Simulation summary

## amorphous In-Ga-Zn-O (In:Ga:Zn = 2:1:3), Zn atom (bonded to 4 O; to 5 O without the defect; 2.10 Å from the defect) at an O vacancy (charge +2; the missing O was bonded to 1 In, 1 Ga and 2 Zn; nearest metals Zn at 2.1 Å, Zn at 2.3 Å, In at 2.4 Å, Ga at 2.4 Å and Zn at 3.3 Å)
LAK on r2SCAN geometries results
remark: such values missed their lab check; a learned potential made the glass
quadrupole coupling C_Q of ⁶⁷Zn: 25.2 MHz

## amorphous In-Ga-Zn-O (In:Ga:Zn = 1:3:6), Zn atom (bonded to 4 O; 3.77 Å from the defect) at an O vacancy holding one H (charge +1; as H on metal; the missing O was bonded to 1 Ga and 3 Zn; nearest metals Zn at 1.7 Å, Zn at 2.1 Å, Ga at 2.7 Å, Zn at 2.7 Å and Ga at 3.5 Å)
HSE06 on r2SCAN geometries results
remark: such values missed their lab check; a learned potential made the glass
quadrupole coupling C_Q of ⁶⁷Zn: 24.2 MHz